LiTi3O6 (space group R3, No. 146), neutral vacant Ti site (site 3 of 3), 40-atom cell, μ_i = μ_i(pure element) | MACE-MPA-0 (machine-learned potential) | defect formation enthalpy ΔH_f: 3.50 eV